clean amorphous HfO$_2$, reaction Hf(OtBu)4 → Hf(OtBu)3* + OtBu* (Hf(OtBu)4 = tetrakis(tert-butoxo)hafnium), 1.19 nm² surface unit cell by ωB97M-V//r2SCAN+rVV10 (remark: not checked against measurements; one patch of a glass that a learned potential made) => final-state energy with products adsorbed, relative to reactants at infinite separation -4.03 eV